{"compound": "amorphous In2O3", "system": "O atom (neighbours In at 2.06 Å (which has 5 O), In at 2.26 Å (6 O), In at 2.33 Å (6 O), In at 2.37 Å (6 O)), defect-free, quenched sample 3, 1 eV broadening, energy scale calibrated to ZnO's measured peak", "method": "r²SCAN with a full core hole", "remark": "such values missed their lab check; a learned potential made the glass", "X-ray absorption onset E_onset at the O K edge (0.25 Mb criterion) [eV]": 531.36, "O K-edge XAS centroid (528–548 eV) [eV]": 538.03, "energy of the 1st of 3 peaks in the oxygen K-edge X-ray absorption spectrum [eV]": 533.2, "energy position of oxygen K-edge XANES peak 2 of 3 [eV]": 537.6, "energy position of peak 3 of 3 in the O K-edge absorption spectrum [eV]": 545.1}
{"compound": "amorphous InZnO_x (In/Zn = 1/1)", "system": "O atom (of a hydroxyl; neighbours In at 2.12 Å (which has 5 O), In at 2.16 Å (5 O), Zn at 2.46 Å (5 O); H at 1.040 Å; 1.04 Å from the defect) at interstitial H (charge +1; as a hydroxyl; nearest metals Zn at 2.4 Å, In at 2.5 Å, Zn at 2.6 Å, In at 2.7 Å and Zn at 2.7 Å), 1 eV broadening, energies calibrated against the measured ZnO peak", "method": "LAK with a full core hole on r²SCAN geometries", "remark": "such values missed their lab check; a learned potential made the glass; includes a lasting rearrangement of the glass", "X-ray absorption onset E_onset at the O K edge (0.25 Mb criterion) [eV]": 532.38, "O K-edge XAS centroid (528–548 eV) [eV]": 539.63, "energy of the 1st of 4 peaks in the oxygen K-edge X-ray absorption spectrum [eV]": 533.5, "energy position of oxygen K-edge XANES peak 2 of 4 [eV]": 537.6, "energy position of peak 3 of 4 in the O K-edge absorption spectrum [eV]": 540.2, "energy of the 4th of 4 peaks in the oxygen K-edge X-ray absorption spectrum [eV]": 546.4}
{"compound": "amorphous In-Ga-Zn oxide (In:Ga:Zn = 1:2:1)", "system": "O atom (neighbours Ga at 1.86 Å (which has 5 O), Zn at 1.88 Å (4 O), In at 2.20 Å (5 O); 3.08 Å from the defect) at an O vacancy (charge 0; the missing O was bonded to 3 In; nearest metals In at 1.8 Å, In at 2.0 Å, In at 2.6 Å, Ga at 3.4 Å and Ga at 4.0 Å), 1 eV broadening, energy scale calibrated to ZnO's measured peak", "method": "r²SCAN with half a core hole", "remark": "such values missed their lab check; a learned potential made the glass; includes a lasting rearrangement of the glass", "X-ray absorption onset E_onset at the O K edge (0.25 Mb criterion) [eV]": 531.72, "O K-edge XAS centroid (528–548 eV) [eV]": 539.00, "energy of the 1st of 4 peaks in the oxygen K-edge X-ray absorption spectrum [eV]": 533.6, "energy position of oxygen K-edge XANES peak 2 of 4 [eV]": 535.4, "energy position of peak 3 of 4 in the O K-edge absorption spectrum [eV]": 537.2, "energy of the 4th of 4 peaks in the oxygen K-edge X-ray absorption spectrum [eV]": 541.0}
{"compound": "reduced-density amorphous InGaZnO4 (ρ = 5.53 g cm⁻³)", "system": "O atom (neighbours Ga at 1.85 Å (which has 4 O), Zn at 1.87 Å (3 O), Ga at 2.13 Å (5 O), In at 2.28 Å (6 O)), defect-free, melt-quenched sample 3, broadened by 1 eV, energy scale aligned to the experimental peak of ZnO", "method": "LAK with a full core hole on r²SCAN geometries", "remark": "such values missed their lab check; a learned potential made the glass", "X-ray absorption onset E_onset at the O K edge (0.25 Mb criterion) [eV]": 532.63, "O K-edge XAS centroid (528–548 eV) [eV]": 538.78, "energy of the 1st of 2 peaks in the oxygen K-edge X-ray absorption spectrum [eV]": 534.4, "energy position of oxygen K-edge XANES peak 2 of 2 [eV]": 538.7}